DFT results

| Compound | Case | Method | Remark | Result |
|---|---|---|---|---|
| N on O's site in amorphous In-Ga-Zn oxide (In:Ga:Zn = 10:1:1) | mean over 3 sites with 3 In around the replaced O | hybrid DFT (HSE06) | a learned potential made the glass; not checked against measurements, and a related check on crystals missed; the sites that gave a value needn't be typical | reaction energy ΔE for V_O (charge 0) + ½N2 → filled site (charge -1) with E_F at the conduction band minimum (negative if favourable) 1.45 eV; reaction energy ΔE for V_O (charge +2) + ½N2 → filled site (charge -1) with E_F at the conduction band minimum (negative if favourable) 1.71 eV |
| Cl on O's site in amorphous In-Ga oxide (In:Ga = 2:1) | at an O site originally bonded to Ga at 1.87 Å, Ga at 1.89 Å, In at 2.41 Å, In at 2.47 Å | hybrid DFT (HSE06) | a learned potential made the glass; not checked against measurements; one site in one model | reaction energy ΔE for V_O (charge 0) + ½Cl2 → filled site (charge +1) with E_F at the conduction band minimum (negative if favourable) -1.81 eV; reaction energy ΔE for V_O (charge +2) + ½Cl2 → filled site (charge +1) with E_F at the conduction band minimum (negative if favourable) -1.21 eV |